Calculated properties

The initial uptake of bis(ethylcyclopentadienyl)ruthenium after the inhibitor (dimethylamino)trimethylsilane (100 Pa; a layer with a one-molecule gap in each cell wherever it stays, which leaves SiOCH with none) on (100)-oriented Cu2O carrying 5.6 OH/nm² in bridge sites (simulating copper's native oxide) relative to methyl-capped amorphous SiO2 carrying 2.8 Si-CH3 and 1.4 residual OH per nm² (simulating SiOCH) (precursor partial pressure 10 Pa) was studied in transition-state theory on rev-vdW-DF2//r²SCAN+rVV10 (no better than guessing on published processes) (remark: this method missed its lab check on sticking probabilities; first steps on ideal surfaces, not a film's selectivity; one patch of a glass that a learned potential made; the limits are for a further step that takes 1 s or no time; the slab may have a lower form; this approach missed its lab check on selectivity; uptake on SiOCH may be too high; uptake on oxidised Cu is rough), where its lower bound on log10 of the oxidized Cu:SiOCH uptake-rate ratio at 150 °C equals 1.3 and its upper limit of log10 of the uptake rate on oxidised Cu over that on SiOCH at 150 °C equals 4.3.